Calculated properties

r2SCAN+rVV10 predicts that HfTiB2 (Pmc21) has a density of states within about 0.2 eV of the Fermi level of 0.440 states/eV per atom.
revPBE predicts that BaTi₂HfO₆ (barium titanium hafnium oxide) (P4/mmm) has a density of states within about 0.2 eV of the Fermi level of 0.483 states/eV per atom.
r2SCAN gives Li₃Ge (lithium germanide) (Fm3̄m) (fixed In₃Ge cell) (remark: doubtful) a density of states within about 0.2 eV of the Fermi level of 0.497 states/eV per atom.
PBEsol predicts that Cr₃NiSb₄ (chromium nickel antimonide) (P3̄m1) has a density of states within about 0.2 eV of the Fermi level of 0.735 states/eV per atom, a spin polarisation near the Fermi level of -8.61 % and a largest spin moment on one atom of 2.724 μB.
PBEsol gives L12 Fe3Ni (Pm-3m) (-3.6% biaxial strain in the (111) plane) a density of states within about 0.2 eV of the Fermi level of 1.509 states/eV per atom, a spin polarisation near the Fermi level of 30.42 %, a largest spin moment on one atom of 1.543 μB and a mean in-plane stress, positive in tension of -19.79 GPa.
PBE+rVV10L gives an ultrathin sheet of iron thiogallate (biaxial strain ε∥ = +1.5%) a density of states within about 0.2 eV of the Fermi level of 0.563 states/eV per atom, a spin polarisation near the Fermi level of -57.95 % and a largest spin moment on one atom of 3.336 μB.
PBEsol gives Cu3PS4 (Pm) (+1.6% biaxial strain in the (001) plane, other dimensions held) a density of states within about 0.2 eV of the Fermi level of 0.403 states/eV per atom and an energy relative to the unstrained cell of 5.032 meV/atom.
LDA predicts that the Pb-Al compound PbAl₂ (Immm) has a density of states within about 0.2 eV of the Fermi level of 0.485 states/eV per atom and a mean Fermi velocity of 11.99 10⁵ m/s.